## monoclinic HfO2 [P21/c], Pb on Hf's site, charge -1, spin 1/2, about C1 symmetry, nucleus: O with 3 Hf at 2.12 to 2.19 Å and 1 Pb at 2.30 Å, 2.3 Å from the atom with the most spin
r²SCAN on HSE06 geometries results
remark: this charge is never the stable one; in a test radical the isotropic part was over 25% off the all-electron value
¹⁷O Fermi contact term: -73.4 MHz
A_dip(¹⁷O) (A∥ = A_iso + 2A_dip): -16.6 MHz

## monoclinic ZrO2 [P21/c], Ca on Zr's site next to a vacancy of O, charge +1, spin 1/2, on the O site with 3 Zr at a mean 2.09 Å, about C1 symmetry, nucleus: O with 3 Zr at 2.03 to 2.17 Å, 2.96 Å from the atom with the most spin
HSE results
remark: this charge is never the stable one
¹⁷O Fermi contact term: -2.90 MHz
A_dip(¹⁷O) (A∥ = A_iso + 2A_dip): -3.63 MHz
¹⁷O C_Q: -0.87 MHz
asymmetry parameter of the electric-field-gradient (EFG) tensor: 0.68
local spin population from Voronoi analysis: 0.019 electrons
s-orbital spin population in the atom's PAW sphere: 0.001 electrons

## α-Al₂O₃ [R-3c, no. 167], Mg–Si complex (Mg_Al–Si_Al), charge -1, spin 1/2, about C1 symmetry, nucleus: O with 3 Al at 1.79 to 1.92 Å, 2.35 Å from the atom with the most spin
DD-PBE0 on HSE06 geometries results
remark: this charge is never the stable one
¹⁷O Fermi contact term: -110 MHz
A_dip(¹⁷O) (A∥ = A_iso + 2A_dip): -13.5 MHz
¹⁷O C_Q: 2.64 MHz
local spin population from Voronoi analysis: 0.097 electrons